According to HSE06, an oxygen vacancy (V(O)) in monoclinic HfO2 (charge -2, spin 1, on the O site with 4 Hf at a mean 2.20 Å, about C1 symmetry, nucleus: Hf with 6 O at 2.06 to 2.28 Å, 3.86 Å from the atom with the most spin) (remark: hardly checked against measurements for such a metal; the ground state is unsure; the orbital term is left out, and may be large; the isotropic part lacks core polarization) has a principal component of A(¹⁷⁷Hf) with the smallest absolute value of 17.9 MHz, a ¹⁷⁷Hf HFC principal value A_ii (second largest in magnitude) of 21.9 MHz and a ¹⁷⁷Hf A-tensor eigenvalue of largest magnitude of 27.4 MHz.